| Formula | Symmetry | Case | Theory | Surface energy per unit area [J/m2] |
|---|---|---|---|---|
| tetragonal Cu₂InAlS₄ | I-42m | (102) facet, S-terminated, with Cu₂InAlS₂ beneath | r²SCAN | 0.58 |
| monoclinic SrMg₃Ga | P2₁/m | (10-1) facet, Sr-terminated, with Mg beneath | r²SCAN | 0.74 |
| cubic Ag₂Zn₂F₇ | Fd-3m | (110) facet, terminated by a half-occupied layer of F, with a half-occupied layer of AgZn, a half-occupied layer of F and AgZnF₃ beneath | r²SCAN | 0.52 |
| hexagonal HfMnGe | P-62m | (10-10) facet, Hf-terminated, with Ge beneath | r²SCAN | 2.29 |
| monoclinic K₄Mo₂O₆S₂·3H₂O | C2/c | (001) facet, OH-terminated, with K beneath | r²SCAN | 0.24 |
| tetragonal LaCuOSe | P4/nmm | (100) facet, LaCuOSe-terminated, with LaCuOSe beneath | r²SCAN | 0.81 |
| monoclinic Ca₆Sb₃P | P2₁/c | (010) facet, Ca-terminated, with Ca and CaSb beneath | r2SCAN+rVV10 | 0.67 |
| Ca3Pd7Si4 | C2/m | (112) surface, ending in PdSi2 over Pd | r²SCAN | 1.09 |